DFT results

DFT (r2SCAN) gives oxygen vacancy near the a-La$_2$O$_3$/a-SiO$_2$ interface (0.3 Å into the amorphous SiO2 from interface 1, at a site bonded to 2 La + 1 Si) (remark: one site in one model; shallow levels aren't counted) a stable defect charge at E$_F$ − E$_V$ = 0, with E$_V$ that of a-La$_2$O$_3$ of 2 e and a stable charge q with the Fermi energy at the amorphous La$_2$O$_3$ conduction-band edge of 0.00 e.